With r²SCAN+rVV10, we obtain for Pm-3m YPd3(110) on Pnma MoO3(100) a minimum interfacial distance of 2.14 Å and a dipole potential step across the interface of -3.37 eV.

Calculations on 3C-Ag(111)/cubic GaSb(111)A with r²SCAN+rVV10 yield a minimum interfacial distance of 2.71 Å and a dipole potential step across the interface of 0.535 eV.

With r²SCAN+rVV10, we obtain for 3C-Ag(111)/rhombohedral KPrO<sub>2</sub>(10-14) a minimum interfacial distance of 2.34 Å and a dipole potential step across the interface of 2.00 eV.

With r²SCAN+rVV10, we obtain for face-centered cubic Pd(110)/tetragonal Bi<sub>2</sub>O<sub>2</sub>Se(103) a minimum interfacial distance of 2.10 Å and a dipole potential step across the interface of 0.246 eV.

With r²SCAN+rVV10, we obtain for Pm-3m NdHg(110) on Ima2 Ca2Ga2O5(010) a minimum interfacial distance of 2.34 Å and a dipole potential step across the interface of -0.136 eV.

Calculations on body-centered cubic Nb(100)/layered perovskite Ca<sub>3</sub>Ti<sub>2</sub>O<sub>7</sub>(100) with r²SCAN+rVV10 yield a minimum interfacial distance of 2.03 Å and a dipole potential step across the interface of 1.97 eV.

With r²SCAN+rVV10, we obtain for delafossite PtCoO<sub>2</sub>(0001)/polar orthorhombic ZrO<sub>2</sub>(210) a minimum interfacial distance of 1.99 Å and a dipole potential step across the interface of 1.29 eV.

With r²SCAN+rVV10, we obtain for stannite-type Cu<sub>2</sub>CdSnTe<sub>4</sub>(001)/SiC(100) (F-43m) a minimum interfacial distance of 2.08 Å and a dipole potential step across the interface of -1.29 eV.

Calculations on B1 NdS(100)/tetragonal Cu<sub>2</sub>CdSnS<sub>4</sub>(001) with r²SCAN+rVV10 yield a minimum interfacial distance of 2.76 Å and a dipole potential step across the interface of -2.30 eV.

With r²SCAN+rVV10, we obtain for fcc Ni(111)/rhombohedral YOF(0001) a minimum interfacial distance of 2.24 Å and a dipole potential step across the interface of 1.12 eV.

Calculations on body-centered cubic Ta(110)/wurtzite-stannite Cu<sub>2</sub>MgSiS<sub>4</sub>(110) with r²SCAN+rVV10 yield a minimum interfacial distance of 2.41 Å and a dipole potential step across the interface of 0.881 eV.

Calculations on tetragonal Ta<sub>4</sub>N<sub>5</sub>(001)/cubic KCl(100) with r²SCAN+rVV10 yield a minimum interfacial distance of 2.83 Å and a dipole potential step across the interface of 1.04 eV.

With r²SCAN+rVV10, we obtain for tetragonal FeNi(100)/trigonal La<sub>2</sub>O<sub>3</sub>(0001) a minimum interfacial distance of 1.95 Å and a dipole potential step across the interface of 1.67 eV.

With r²SCAN+rVV10, we obtain for MAX-phase Zr<sub>2</sub>InN(0001)/zinc-blende BN(110) a minimum interfacial distance of 2.14 Å and a dipole potential step across the interface of -0.624 eV.

Calculations on P6/mmm YB2(10-10) on Pnma Cd2GeAs4(100) with r²SCAN+rVV10 yield a minimum interfacial distance of 2.05 Å and a dipole potential step across the interface of 0.739 eV.

With r²SCAN+rVV10, we obtain for NaCl-type InTe(110)/chalcopyrite CuAlTe<sub>2</sub>(110) a minimum interfacial distance of 2.64 Å and a dipole potential step across the interface of -0.256 eV.